Simulation summary

Task: estimate the r2SCAN meta-GGA result for an In atom (neighbours O at 2.03, 2.04, 2.05 and 2.09 Å; nearest metal Ga at 3.24 Å; 5.73 Å from the defect) at an O vacancy (charge +1; the missing O was bonded to 2 In, 1 Ga and 1 Zn; nearest metals In at 2.0 Å, Zn at 2.2 Å, Ga at 2.3 Å, In at 2.8 Å and Zn at 3.2 Å) in amorphous InGaZnO4 (remark: a learned potential made the glass; it may ionize in a larger cell; this form is never the stable one in HSE06).
Answer: net s spin on the atom (in its PAW sphere) 0.002 electrons, net p spin on the atom (in its PAW sphere) 0.000 electrons and net d spin on the atom (in its PAW sphere) 0.000 electrons